{"formula": "c-BN", "case": "H–H complex (H(i)–H(i)), defect charge of 0", "xc": "r²SCAN", "remark": "such values missed their lab check, which had only other elements", "initial-state B 1s binding-energy shift from the perfect crystal (one atom 0.2 Å from the defect's centre) [eV]": -1.17, "initial-state B 1s binding-energy shift from the perfect crystal (mean over 3 atoms 2.3 Å from the defect's centre) [eV]": 0.36, "initial-state B 1s binding-energy shift from the perfect crystal (mean over 3 atoms 3.0 Å from the defect's centre) [eV]": 0.05, "initial-state B 1s binding-energy shift from the perfect crystal (mean over 3 atoms 4.0 Å from the defect's centre) [eV]": -0.12}